First-principles data

compound; symmetry; functional; result
hexagonal Cs3O (cesium oxide); P63/mcm; r2SCAN+rVV10; resistivity times mean free path along worst axis 284 ×10⁻¹⁶ Ω m²
SrCa4Zn; P4/mmm; r²SCAN; resistivity times mean free path along worst axis 101 ×10⁻¹⁶ Ω m²
CrFeRuGa; Imm2; r²SCAN; "resistivity times mean free path along worst axis 14.8 ×10⁻¹⁶ Ω m²; spin polarisation of current 11 %"
NiPt3; P-6m2; r²SCAN; "resistivity times mean free path along worst axis 14.4 ×10⁻¹⁶ Ω m²; spin polarisation of current 15 %"
Sr4RhSn; C2/c; r²SCAN; resistivity times mean free path along worst axis 164 ×10⁻¹⁶ Ω m²
monoclinic intermetallic Fe3Ga2; C2/m; r²SCAN; "resistivity times mean free path along worst axis 11.6 ×10⁻¹⁶ Ω m²; spin polarisation of current 71 %"
tetragonal intermetallic Y5AgGa2; I4/mcm; r²SCAN; resistivity times mean free path along worst axis 62.5 ×10⁻¹⁶ Ω m²
FeB-type LaSi; Pnma; r²SCAN; resistivity times mean free path along worst axis 36.5 ×10⁻¹⁶ Ω m²
orthorhombic La3AgO (lanthanum silver oxide); Cmcm; r2SCAN+rVV10; resistivity times mean free path along worst axis 53.2 ×10⁻¹⁶ Ω m²
tetragonal intermetallic TiV2Ru3; P4/mmm; r²SCAN; "resistivity times mean free path along worst axis 19.9 ×10⁻¹⁶ Ω m²; spin polarisation of current -20 %"
La4NiPt; P21/m; r²SCAN; resistivity times mean free path along worst axis 42.2 ×10⁻¹⁶ Ω m²
orthorhombic La2AlTe (lanthanum aluminum telluride); Cmcm; r2SCAN+rVV10; resistivity times mean free path along worst axis 317 ×10⁻¹⁶ Ω m²
La2GeSi; C2/m; r²SCAN; resistivity times mean free path along worst axis 31.3 ×10⁻¹⁶ Ω m²
monoclinic intermetallic Y8CuGa2; C2/m; r²SCAN; resistivity times mean free path along worst axis 65.0 ×10⁻¹⁶ Ω m²
monoclinic intermetallic BaSr3Ca8; Cm; r²SCAN; "resistivity times mean free path along worst axis 176 ×10⁻¹⁶ Ω m²; spin polarisation of current 6 %"
orthorhombic intermetallic Ba3Cu; Cmcm; r2SCAN+rVV10; resistivity times mean free path along worst axis 101 ×10⁻¹⁶ Ω m²